We ran HSE06 hybrid DFT on the Sr-Ni-Zn compound SrNi2Zn3 (space group P6/mmm, hexagonal) and found that its N(E) within ~0.4 eV of EF is 0.390 states/eV per atom.
We ran GGA-PBEsol on Te substituting for Se (TeSe) in Zr2Se (zirconium selenide) (space group P6_3/mmc, hexagonal) (substituted fraction x = 1/8) and found that its N(E) within ~0.4 eV of EF is 0.591 states/eV per atom.
We ran r²SCAN+D3(BJ) on Sn2TiS2SeTe3 (space group P1, triclinic) and found that its N(E) within ~0.4 eV of EF is 0.407 states/eV per atom and its excess enthalpy over a mechanical mixture of R3 Ti3S2SeTe3 and R3 Sn3S2SeTe3 is 30.95 meV/atom.
We ran r²SCAN+SOC on Sn substituting for Zr (SnZr) in ZrTi2TaN4 (zirconium titanium tantalum nitride) (space group P2/m, monoclinic) (substituted fraction x = 1/4) and found that its N(E) within ~0.4 eV of EF is 0.410 states/eV per atom.
We ran DFT-LDA on Mg3PtGa3Ge2 (magnesium platinum gallium germanide) (space group P-62m, hexagonal) and found that its N(E) within ~0.4 eV of EF is 0.205 states/eV per atom.
We ran DFT-LDA on In substituting for Sn (InSn) in Hf5SnSb2 (hafnium tin antimonide) (space group C2/c, monoclinic) (substituted fraction x = 1/4) and found that its N(E) within ~0.4 eV of EF is 0.711 states/eV per atom.
When Cu substituting for Ni (CuNi) (4-fold site) in La2RuNi3Si4 (lanthanum ruthenium nickel silicide) (space group P-4m2, tetragonal) (with 8.33% copper) is calculated with r²SCAN+rVV10, the N(E) within ~0.4 eV of EF is 0.475 states/eV per atom.
When NiCo2Si2 (nickel cobalt silicide) (space group Pmma, orthorhombic) is calculated with r2SCAN meta-GGA, the N(E) within ~0.4 eV of EF is 0.552 states/eV per atom.
We ran rMS-RPBEl on Pt2Se3S (space group P-3m1, trigonal) and found that its N(E) within ~0.4 eV of EF is 0.152 states/eV per atom.
We ran r²SCAN+rVV10 on YCu2As2 (space group P-3m1) and found that its N(E) within ~0.4 eV of EF is 0.439 states/eV per atom.
When a neutral Mg antisite on the La site (MgLa) (next to 12 La) in Mg-La compound MgLa7 (space group Fm-3m, cubic) (cell size N_atoms = 32) is calculated with HSE06 hybrid DFT, the N(E) within ~0.4 eV of EF is 1.039 states/eV per atom.
We ran HSE03 on a neutral Nb vacancy defect (VNb) (site 4 of 5) in Nb-Mo compound Nb11Mo (space group C2/m, monoclinic) (cell size N_atoms = 36) and found that its N(E) within ~0.4 eV of EF is 1.149 states/eV per atom.
We ran HSE06 hybrid DFT on Ru substituting for Fe (RuFe) (site 8 of 8) in Fe-Co-Ni compound Fe8Co5Ni3 (space group P4mm, tetragonal) (with 12.5% ruthenium) and found that its N(E) within ~0.4 eV of EF is 0.291 states/eV per atom, its spin polarisation near the Fermi level is -22.39 %, its total spin moment ms of the cell is 36.77 μ_B and its maximum local spin moment is 3.444 μ_B.
We ran r2SCAN meta-GGA on a neutral Sn vacancy defect (VSn) (14-fold site) in Nb-Sn compound Nb4Sn3 (space group I4/mmm, tetragonal) (cell size N_atoms = 35) and found that its N(E) within ~0.4 eV of EF is 0.596 states/eV per atom.
We ran vdW-DF2 on a neutral Fe vacancy (next to 8 Fe, 2 Ni, 1 Pd and 1 Pt) in Fe9PtPdNi (space group Pm) (24-atom cell) and found that its N(E) within ~0.4 eV of EF is 1.407 states/eV per atom, its spin polarisation near the Fermi level is -17.84 %, its total spin moment ms of the cell is 44.73 μ_B and its maximum local spin moment is 2.521 μ_B.
We ran optB86b-vdW on AgLiMnAsTe4 (space group I-4) and found that its N(E) within ~0.4 eV of EF is 0.299 states/eV per atom, its spin polarisation near the Fermi level is 46.61 % and its maximum local spin moment is 3.736 μ_B.
When Hf substituting for Zr (HfZr) (site 1 of 3) in Zr3MoAl2N2 (zirconium molybdenum aluminum nitride) (space group P3m1, trigonal) (substituted fraction x = 1/12) is calculated with r2SCAN meta-GGA, the N(E) within ~0.4 eV of EF is 0.413 states/eV per atom.
We ran LAK on Ti2Ge (titanium germanide) (space group P4/nmm, tetragonal) and found that its N(E) within ~0.4 eV of EF is 0.828 states/eV per atom.
We ran r²SCAN+rVV10 on a neutral Se vacancy defect (VSe) (next to 1 In and 3 Ti) in CuTi4InSe8 (copper titanium indium selenide) (space group I-4m2, tetragonal) (cell size N_atoms = 28) and found that its N(E) within ~0.4 eV of EF is 0.333 states/eV per atom, its spin polarisation near the Fermi level is 80.37 %, its total spin moment ms of the cell is 7.863 μ_B and its maximum local spin moment is 0.877 μ_B.
When a neutral Ti vacancy defect (VTi) (site 2 of 3) in Ti5C3P2 (space group R-3m, rhombohedral) (cell size N_atoms = 40) is calculated with TASK, the N(E) within ~0.4 eV of EF is 0.355 states/eV per atom.
When a neutral Ti vacancy defect (VTi) (6-fold site) in Ti3InN2 (titanium indium nitride) (space group P6_3/mmc, hexagonal) (cell size N_atoms = 48) is calculated with OFR2, the N(E) within ~0.4 eV of EF is 0.511 states/eV per atom.
We ran r²SCAN+SOC on the Sr-Bi compound Sr5Bi3 (space group P6_3/mcm, hexagonal) and found that its N(E) within ~0.4 eV of EF is 0.284 states/eV per atom.
When a neutral Zn antisite on the Au site (ZnAu) (12-fold site) in La-Au-Zn compound LaAu9Zn3 (space group P-1, triclinic) (cell size N_atoms = 26) is calculated with GGA-PBEsol, the N(E) within ~0.4 eV of EF is 0.352 states/eV per atom.
When the Ca-Mg-Pt-Sn compound Ca2MgPt4Sn3 (space group P-4m2, tetragonal) is calculated with GGA-PBEsol, the N(E) within ~0.4 eV of EF is 0.518 states/eV per atom.
When Sc substituting for Co (ScCo) in TlCoF6 (thallium cobalt fluoride) (space group R-3, rhombohedral) (substituted fraction x = 1/4) is calculated with GGA-PBEsol, the N(E) within ~0.4 eV of EF is 0.366 states/eV per atom, the spin polarisation near the Fermi level is -92.71 %, the total spin moment ms of the cell is 12 μ_B and the maximum local spin moment is 3.050 μ_B.
We ran r2SCAN meta-GGA on Bi substituting for In (BiIn) (6-fold site) in Pt-In compound Pt2In3 (space group P-3m1, trigonal) (substituted fraction x = 1/18) and found that its N(E) within ~0.4 eV of EF is 0.264 states/eV per atom.
When the Ti-Ta compound TiTa2 (space group I4/mmm, tetragonal) is calculated with HSEsol, the N(E) within ~0.4 eV of EF is 1.331 states/eV per atom.
When a neutral Cu interstitial in SnGe (space group P-4m2) (32-atom cell) is calculated with r2SCAN meta-GGA, the N(E) within ~0.4 eV of EF is 0.130 states/eV per atom.
We ran HSE06 hybrid DFT on a neutral Ni antisite on the Au site (NiAu) in Ni-Au-Zn compound NiAu2Zn (space group P4/mmm, tetragonal) (cell size N_atoms = 32) and found that its N(E) within ~0.4 eV of EF is 0.259 states/eV per atom.
We ran r²SCAN+rVV10 on a sheet of CoPtSe4 and found that its N(E) within ~0.4 eV of EF is 0.697 states/eV per atom.
When Si at a substitutional site (SiTi) (11-fold site) in omega-phase titanium (substituted fraction x = 1/36) is calculated with r2SCAN meta-GGA, the N(E) within ~0.4 eV of EF is 1.027 states/eV per atom.
We ran r²SCAN+rVV10+SOC on W substituting for Ag (site 1 of 2) in 4H-Ag (space group P63/mmc) (1 in 36) (remark: doubtful) and found that its N(E) within ~0.4 eV of EF is 0.329 states/eV per atom.